[r²SCAN+rVV10] monolayer CuInP2Se6 in the CuInP2S6 structure, at +4% biaxial strain, relaxed from a polar start, dipole pointing up (remark: not checked against measurements): smallest In-Se separation for In atoms having 6 neighbors = 2.74 angstrom, max d(In-Se) for CN(In) = 6 = 2.93 angstrom, d_Cu–Se for Cu with CN = 3 = 2.38 angstrom